{"compound": "intermetallic La2PdAl2", "space_group": "C2/m", "method": "MS-B86bl", "electronic density of states near the Fermi level (within about 0.4 eV) [states/eV per atom]": 0.754}
{"compound": "MnP-type platinum monosilicide", "system": "Si-site Nb, 1/16 substitution", "method": "HSE06", "electronic density of states near the Fermi level (within about 0.4 eV) [states/eV per atom]": 0.204}
{"compound": "intermetallic Pt5PdZn2", "space_group": "Pbam", "system": "Zn-site Cd, 1/8 substitution", "method": "PBEsol", "electronic density of states near the Fermi level (within about 0.4 eV) [states/eV per atom]": 0.792}
{"compound": "vanadium gallium carbide (V10Ga6C)", "space_group": "P-31m", "system": "vanadium-site Ta (site 1 of 3), 1/20 substitution", "method": "r2SCAN", "electronic density of states near the Fermi level (within about 0.4 eV) [states/eV per atom]": 0.683}
{"compound": "Ni3PtGeSi3", "space_group": "R3", "system": "Ge-site As, 1/4 substitution", "method": "SG4", "remark": "doubtful: the average over energy may be far from the value at the Fermi level itself, and can even change the other way", "electronic density of states near the Fermi level (within about 0.4 eV) [states/eV per atom]": 0.408}
{"compound": "intermetallic Ti5V7", "space_group": "P-3m1", "system": "Ti-site Ta (next to 6 V), 1/15 substitution", "method": "SG4", "electronic density of states near the Fermi level (within about 0.4 eV) [states/eV per atom]": 1.887}
{"compound": "tantalum niobium tungsten carbide (TaNb2WC3)", "space_group": "R3m", "method": "r2SCAN", "electronic density of states near the Fermi level (within about 0.4 eV) [states/eV per atom]": 0.405}
{"compound": "Sn3VS6Se2", "space_group": "Cm", "system": "neutral Cu at an interstitial site, simulation box of 24 atoms", "method": "PBEsol", "electronic density of states near the Fermi level (within about 0.4 eV) [states/eV per atom]": 0.390, "spin polarisation in the vicinity of the Fermi level [%]": 50.27, "net magnetic moment of the simulation cell (spin only) [Bohr magnetons]": 2.958, "largest on-site spin moment [Bohr magnetons]": 1.131}
{"compound": "Ba4SrGaAl5", "space_group": "P-6m2", "method": "HSE06", "electronic density of states near the Fermi level (within about 0.4 eV) [states/eV per atom]": 0.550}
{"compound": "cobalt palladium zinc oxide (CoPdZnO4)", "space_group": "Imma", "method": "r2SCAN", "electronic density of states near the Fermi level (within about 0.4 eV) [states/eV per atom]": 0.337}
{"compound": "Sc4PAsBi2", "space_group": "P2/m", "system": "neutral antisite Bi on the As sublattice, simulation box of 32 atoms", "method": "vdW-DF3-opt1", "electronic density of states near the Fermi level (within about 0.4 eV) [states/eV per atom]": 0.326}
{"compound": "intermetallic RuCo2Al3", "space_group": "P4/mmm", "method": "MGGAC", "electronic density of states near the Fermi level (within about 0.4 eV) [states/eV per atom]": 0.363}